r²SCAN run on BiSb [Amm2] finished: hyperbolic bandwidth = 0.12 eV, chroma in the L*a*b* color space = 5, perceptual lightness L* = 88, a* value = 0.00, CIE 1976 colour parameter b* = 5, smallest eigenvalue of the plasma frequency tensor = 3.85 eV
r²SCAN run on Na2Zn3SnAs4 [Cm] finished: hyperbolic bandwidth = 0.00 eV, chroma in the L*a*b* color space = 2, perceptual lightness L* = 66, a* value = 1, CIE 1976 colour parameter b* = -2, planar-surface α_s = 66 %
r²SCAN run on CaPtCd [Pnma] finished: hyperbolic bandwidth = 0.00 eV, chroma in the L*a*b* color space = 2, perceptual lightness L* = 78, a* value = 2, CIE 1976 colour parameter b* = 2, smallest eigenvalue of the plasma frequency tensor = 4.24 eV
r²SCAN run on CaY3Pd4 [Im-3m] finished: hyperbolic bandwidth = 0.00 eV, chroma in the L*a*b* color space = 19, perceptual lightness L* = 78, a* value = 5, CIE 1976 colour parameter b* = 18, smallest eigenvalue of the plasma frequency tensor = 5.98 eV
r²SCAN run on VMoB3 [Cmcm] finished: hyperbolic bandwidth = 0.00 eV, chroma in the L*a*b* color space = 9, perceptual lightness L* = 79, a* value = 3, CIE 1976 colour parameter b* = 9, smallest eigenvalue of the plasma frequency tensor = 4.21 eV
r2SCAN+rVV10 run on Li2Hg3PbBi4 [P4/mmm] finished: hyperbolic bandwidth = 0.00 eV, chroma in the L*a*b* color space = 3, perceptual lightness L* = 95, a* value = 0.00, CIE 1976 colour parameter b* = 3, smallest eigenvalue of the plasma frequency tensor = 4.91 eV
r2SCAN+rVV10 run on CaPtP [Pmc21] finished: hyperbolic bandwidth = 0.00 eV, chroma in the L*a*b* color space = 1, perceptual lightness L* = 73, a* value = 1, CIE 1976 colour parameter b* = 1, planar-surface α_s = 56 %
r²SCAN run on CaZn [Pm-3m] finished: hyperbolic bandwidth = 0.00 eV, chroma in the L*a*b* color space = 10, perceptual lightness L* = 77, a* value = -8, CIE 1976 colour parameter b* = -5, smallest eigenvalue of the plasma frequency tensor = 6.32 eV
r2SCAN+rVV10 run on Hg2GeSe [P-3m1] finished: hyperbolic bandwidth = 0.28 eV, chroma in the L*a*b* color space = 6, perceptual lightness L* = 77, a* value = 6, CIE 1976 colour parameter b* = 0.00, smallest eigenvalue of the plasma frequency tensor = 1.38 eV
r2SCAN+rVV10 run on Ta2CTe2 [P-3m1] finished: hyperbolic bandwidth = 0.00 eV, chroma in the L*a*b* color space = 11, perceptual lightness L* = 68, a* value = 8, CIE 1976 colour parameter b* = -7, smallest eigenvalue of the plasma frequency tensor = 1.02 eV
r²SCAN run on Hf3AlC2 MAX phase finished: hyperbolic bandwidth = 0.00 eV, chroma in the L*a*b* color space = 1, perceptual lightness L* = 73, a* value = 0.00, CIE 1976 colour parameter b* = 1, smallest eigenvalue of the plasma frequency tensor = 1.88 eV
r2SCAN+rVV10 run on Lu2CdIn4Sn [I4/mmm] finished: hyperbolic bandwidth = 0.00 eV, chroma in the L*a*b* color space = 3, perceptual lightness L* = 88, a* value = -1, CIE 1976 colour parameter b* = 3, smallest eigenvalue of the plasma frequency tensor = 5.36 eV
r²SCAN run on CaCu2Si2 [I4/mmm] finished: hyperbolic bandwidth = 0.00 eV, perceptual lightness L* = 67, smallest eigenvalue of the plasma frequency tensor = 5.59 eV
r²SCAN run on Li2PdPt [R3m] finished: hyperbolic bandwidth = 1.36 eV, chroma in the L*a*b* color space = 2, perceptual lightness L* = 80, a* value = 1, CIE 1976 colour parameter b* = 2, smallest eigenvalue of the plasma frequency tensor = 3.21 eV
r²SCAN run on TlNi2Se2 [I4/mmm] finished: hyperbolic bandwidth = 0.00 eV, chroma in the L*a*b* color space = 10, perceptual lightness L* = 67, a* value = -10, CIE 1976 colour parameter b* = 1, smallest eigenvalue of the plasma frequency tensor = 1.89 eV
r²SCAN run on PdCd2 [Pnma] finished: hyperbolic bandwidth = 0.00 eV, chroma in the L*a*b* color space = 20, perceptual lightness L* = 87, a* value = 1, CIE 1976 colour parameter b* = 20, smallest eigenvalue of the plasma frequency tensor = 5.27 eV
r²SCAN run on fluorite-type NiSi2 finished: hyperbolic bandwidth = 0.00 eV, chroma in the L*a*b* color space = 7, perceptual lightness L* = 73, a* value = -1, CIE 1976 colour parameter b* = -7, smallest eigenvalue of the plasma frequency tensor = 5.37 eV
r2SCAN+rVV10 run on joséite-B (Bi4Te2S) finished: hyperbolic bandwidth = 0.00 eV, chroma in the L*a*b* color space = 5, perceptual lightness L* = 81, a* value = -2, CIE 1976 colour parameter b* = -5, planar-surface α_s = 45 %
r2SCAN+rVV10 run on PbNb2CCl2 [P-3m1] finished: hyperbolic bandwidth = 0.25 eV, chroma in the L*a*b* color space = 10, perceptual lightness L* = 77, a* value = 2, CIE 1976 colour parameter b* = 10, smallest eigenvalue of the plasma frequency tensor = 0.42 eV
r²SCAN run on CaPd2As2 [I4/mmm] finished: hyperbolic bandwidth = 0.16 eV, chroma in the L*a*b* color space = 6, perceptual lightness L* = 75, a* value = 3, CIE 1976 colour parameter b* = 6, smallest eigenvalue of the plasma frequency tensor = 4.40 eV
r²SCAN run on MgHgCd [Amm2] finished: hyperbolic bandwidth = 0.00 eV, chroma in the L*a*b* color space = 1, perceptual lightness L* = 94, a* value = -1, CIE 1976 colour parameter b* = 0.00, smallest eigenvalue of the plasma frequency tensor = 6.30 eV
r²SCAN run on Ba2CaGa6 [P6/mmm] finished: hyperbolic bandwidth = 0.00 eV, chroma in the L*a*b* color space = 19, perceptual lightness L* = 66, a* value = 14, CIE 1976 colour parameter b* = -12, smallest eigenvalue of the plasma frequency tensor = 1.95 eV
r²SCAN run on BaInGa [C2/m] finished: hyperbolic bandwidth = 0.00 eV, chroma in the L*a*b* color space = 3, perceptual lightness L* = 81, a* value = 1, CIE 1976 colour parameter b* = -2, smallest eigenvalue of the plasma frequency tensor = 1.70 eV
r2SCAN+rVV10 run on In3SbTe2 [I4/mmm] finished: hyperbolic bandwidth = 0.00 eV, chroma in the L*a*b* color space = 4, perceptual lightness L* = 80, a* value = -3, CIE 1976 colour parameter b* = -3, smallest eigenvalue of the plasma frequency tensor = 4.93 eV
r²SCAN run on TlLu2Te6 [I4/mmm] finished: hyperbolic bandwidth = 1.78 eV, chroma in the L*a*b* color space = 22, perceptual lightness L* = 68, a* value = 20, CIE 1976 colour parameter b* = 9, smallest eigenvalue of the plasma frequency tensor = 0.25 eV
r2SCAN+rVV10 run on KBaCu2P2 [P-3m1] finished: hyperbolic bandwidth = 0.34 eV, chroma in the L*a*b* color space = 18, perceptual lightness L* = 56, a* value = 18, CIE 1976 colour parameter b* = 4, smallest eigenvalue of the plasma frequency tensor = 0.11 eV
r²SCAN run on CaPt [Pm-3m] finished: hyperbolic bandwidth = 0.00 eV, chroma in the L*a*b* color space = 7, perceptual lightness L* = 87, a* value = 2, CIE 1976 colour parameter b* = 7, smallest eigenvalue of the plasma frequency tensor = 4.16 eV
r²SCAN run on Zr2Ni12P7 [P-6] finished: hyperbolic bandwidth = 0.00 eV, chroma in the L*a*b* color space = 4, perceptual lightness L* = 73, a* value = 1, CIE 1976 colour parameter b* = 4, smallest eigenvalue of the plasma frequency tensor = 1.33 eV
r²SCAN run on LiMgHg [I4mm] finished: hyperbolic bandwidth = 0.00 eV, chroma in the L*a*b* color space = 4, perceptual lightness L* = 87, a* value = 2, CIE 1976 colour parameter b* = -3, smallest eigenvalue of the plasma frequency tensor = 5.83 eV
r²SCAN run on YGa [Cmcm] finished: hyperbolic bandwidth = 0.00 eV, chroma in the L*a*b* color space = 6, perceptual lightness L* = 72, a* value = 0.00, CIE 1976 colour parameter b* = 6, smallest eigenvalue of the plasma frequency tensor = 2.60 eV
r2SCAN+rVV10 run on NaTl2GaSb2 [Ibam] finished: hyperbolic bandwidth = 0.00 eV, chroma in the L*a*b* color space = 3, perceptual lightness L* = 79, a* value = -1, CIE 1976 colour parameter b* = -3, smallest eigenvalue of the plasma frequency tensor = 2.02 eV
r2SCAN+rVV10 run on ZrSiSb [P4/nmm] finished: hyperbolic bandwidth = 0.00 eV, chroma in the L*a*b* color space = 4, perceptual lightness L* = 75, a* value = -3, CIE 1976 colour parameter b* = -3, smallest eigenvalue of the plasma frequency tensor = 2.56 eV